Simulation summary

DD-r²SCANH with spin-orbit coupling gives trigonal ZnTa2O6 (zinc tantalate) (space group P321, no. 150) a DD-r2SCANH minimum direct gap minus fundamental gap of 0.00 eV.

DD-r²SCANH with spin-orbit coupling predicts that trigonal Ra3Pb6Te2Se7 (space group P-31m, no. 162) has a DD-r2SCANH minimum direct gap minus fundamental gap of 0.00 eV.